Computed values

crystal & symmetry & functional & theoretical density [g/cm^3] & decomposition energy ΔE$_{d}$ (compound minus competing phases) [meV/atom] & E$_{coh}$ [eV atom⁻¹] & DOS at the Fermi level [per eV per atom] \\
\hline
rhombohedral Ti$_{3}$N$_{2}$ & #167 & r²SCAN & 5.12 & 55 & 6.35 & 0.39 \\